## tetragonal BaTiO3 (P4mm), Mo on Ti's site
HSE06 results
remark: the perfect host is probably unstable at 0 K
PL FWHM (300 K, hole capture, initial charge +1): 0.73 eV

## Ru(0001), with a full layer of H in fcc hollows, N atom (in C2H7N, which has no bond to the surface; bonded to H and 2 C) of reacted Sn(NMe2)4 (split into C6H18N3Sn (on Ru) and C2H7N (with H from the slab, with no bond to the surface)), coverage 0.99 per nm²
r2SCAN ΔSCF on r2SCAN+rVV10 geometries results
remark: its lab check passed, but had no case like this; other products may be lower; a charge-transfer final state, so the main line may lie higher
Fermi-referenced N 1s XPS binding energy calibrated to a single measured peak: 398.73 eV

## single Pt adatom on clean GaAs(110), adsorbate–surface reactions permitted
r2SCAN+rVV10 results
remark: this method missed its lab check; it reacts with the surface, and a lower structure may well be missing
binding energy relative to the free atom (positive = bound): 5.07 eV

## H-covered 4H-SiC(000-1) with bilayer steps, reaction CH3(g) + H* → CH4(g) (abstraction by a radical) at a surface Si atom at a step's edge, 2.62 nm² cell
transition-state theory on RPBE//r2SCAN+rVV10 results
remark: r2SCAN+rVV10 missed its lab check on barriers
log10 of the reaction rate per free site in s⁻¹ from the gas at 1 Torr and 1100 °C: 3.2
log10 of the reaction rate per free site in s⁻¹ from the gas at 1 Torr and 1350 °C: 3.4
log10 of the reaction rate per free site in s⁻¹ from the gas at 1 Torr and 1600 °C: 3.6

## O₂ interstitial in amorphous InGaZnO₄ with a low mass density of 5.53 g cm⁻³, site beside a cavity, triplet O₂ when q = 0, no metal–O bond at either end
r2SCAN results
remark: a learned potential made the glass; not checked against measurements, and a related check on crystals missed; one site in one model; includes a lasting rearrangement of the glass; in a larger cell the conduction band may take its electrons
effective correlation energy U: -0.04 eV

## pristine Cu(111), Hf(NO3)4 adsorbed on a full inhibitor layer of butanethiol (bound by BuSH → C4H9S* + ½ H2; 6.1 per nm²), in-plane cell area 1.48 nm², pressure of the gas 10 Pa
transition-state theory on rev-vdW-DF2//r2SCAN+rVV10 results
remark: not checked against measurements; with estimated vibrations
log10(θ) at adsorption-desorption equilibrium for the intact molecule, 250 °C, reactions ignored: -8.2

## amorphous multicomponent oxide with In, Ga and Zn cations in a mole ratio of 3:1:2, O atom (bonded to 1 In, 1 Ga and 1 Zn; 2.93 Å from the defect) at an O vacancy (charge 0; the missing O was bonded to 1 In and 3 Zn; nearest metals In at 1.7 Å, Zn at 2.0 Å, Zn at 2.3 Å, Zn at 2.5 Å and Zn at 3.4 Å)
r2SCAN results
remark: not checked against measurements; a learned potential made the glass; it may ionize in a larger cell; with the core hole its sign may differ
initial-state chemical shift of the O 1s binding energy from its mean in the defect-free film: -0.26 eV
O 1s binding energy shift in the initial-state approximation, relative to the same atom without the defect: 0.17 eV

## gas-phase reaction CH3CH(CH3)NCCHNC(CH3)CH3 → CH3C(CH3)NCH + CH3CH(CH3)NC
r2SCAN-D4//PBE0-D3(BJ) results
remark: not checked against measurements
ΔHr(T = 298 K): 195.7 kJ mol⁻¹

## H-terminated Si₀.₇₅Ge₀.₂₅(001)-(2×1), pseudomorphically strained to Si (−1.0%), reaction H* + H* → H2(g) (recombinative desorption) at the two atoms of one dimer (Si-H and Ge-H), surface cell area 2.36 nm²
r2SCAN+rVV10 results
remark: one random arrangement of the alloy; other bonds change too; the surface rearranged as it relaxed
TS distance between the two H atoms that become bonded: 1.01 Å
transition-state interatomic distance of the Si–H bond broken in the reaction: 1.65 Å
transition-state interatomic distance of the Ge–H bond broken in the reaction: 2.12 Å
lower bound on the imaginary vibrational wavenumber of the transition state: 919 cm-1

## amorphous InZnO_x (In/Zn = 1/2), O atom (bonded to 1 In and 3 Zn at 1.93 to 2.14 Å), quenched sample no. 1, free of defects
HSE06 on r2SCAN geometries results
remark: such values missed their lab check; a learned potential made the glass
nuclear quadrupole coupling constant C_Q of ¹⁷O: -4.52 MHz

## amorphous multicomponent oxide with In, Ga and Zn cations in a mole ratio of 2:1:2, O atom (bonded to 2 In, 1 Ga and 1 Zn; 2.71 Å from the defect) at an O vacancy holding one H (charge +1; as H on metal; the missing O was bonded to 2 Ga and 1 Zn; nearest metals Ga at 1.8 Å, Zn at 2.1 Å, Ga at 2.3 Å, Zn at 2.9 Å and In at 3.2 Å)
LAK on r2SCAN geometries results
remark: such values missed their lab check; a learned potential made the glass
nuclear quadrupole coupling constant C_Q of ¹⁷O: -2.39 MHz

## hydroxylated monoclinic HfO2(-111), with 2.3 terminal OH and 2.3 bridging OH per nm², band of the O-H stretch of hydrogen-bonded OH bonded to two Hf (2 modes per cell) at the reacting site before the step O-H* + WF6 → O-WF5* + HF, 1.3 nm² cell
r2SCAN+rVV10 results
remark: such values missed their lab check in r2SCAN+rVV10; rough for a hydrogen-bonded group
anharmonic frequency (Morse estimate): 2811 cm-1